Computed values

Crystal & Symmetry & Case & Functional & Remark & Substitution energy [eV] \\
\hline
IrSn$_{2}$ & Fm$\bar{3}$m, no. 225 & indium-on-tin substitution (InSn), substituted fraction x = 1/16 & AM05 & doubtful: it includes the strain energy of another functional's geometry & 0.20 \\
CaRuO$_{4}$ & I4$_{1}$/amd, no. 141 & lanthanum-on-calcium substitution (LaCa), substituted fraction x = 1/6 & optB88-vdW & doubtful: it includes the strain energy of another functional's geometry & -1.57 \\
ScPd$_{6}$Sb & P4/mmm, no. 123 & arsenic-on-antimony substitution (AsSb), substituted fraction x = 1/4 & PET-OMAD-S (machine-learned potential) & - & 0.95 \\
ZrTiPd & P4/nmm & Hf substituting for Zr, 1 in 8 & PET-MAD-S 1.6 (machine-learned potential) & - & -0.04 \\
Mg$_{3}$CuAl$_{3}$Ge$_{2}$ & P31m, no. 157 & nickel-on-germanium substitution (NiGe), substituted fraction x = 1/6 & optB86b-vdW & doubtful: it includes the strain energy of another functional's geometry & -0.43 \\
Mg2Mo3O8 & P63mc & Te substituting for Mg (4-fold site), 1 in 4 & GGA-PBEsol & doubtful: this method may have relaxed the cell to another structure than the given one & 7.68 \\
TiTa6W & Pm-3 & Hf substituting for Ti, 1 in 4 & PET-OMat-S (machine-learned potential) & - & 0.31 \\
W$_{3}$MoS$_{2}$Se$_{6}$ & Cm, no. 8 & niobium-on-tungsten substitution (NbW) (next to 6 Se), substituted fraction x = 1/6 & HSE06+D3(BJ) & doubtful: it includes the strain energy of another functional's geometry & -0.73 \\
MnCo3PtNi3 & Pmm2 & Ga substituting for Pt, 1 in 4 & r²SCAN & - & -0.25 \\
InGa2P3 & Pm & Se substituting for P (site 6 of 6), 1 in 12 & GGA-PBEsol & doubtful & 0.36 \\
rock-salt NbC & - & sodium-on-niobium substitution (NaNb), substituted fraction x = 1/16 & BEEF-vdW & - & 4.00 \\
InGa$_{2}$BAs$_{4}$ & R3m, no. 160 & zinc-on-indium substitution (ZnIn), substituted fraction x = 1/4 & r²SCAN & - & -0.27 \\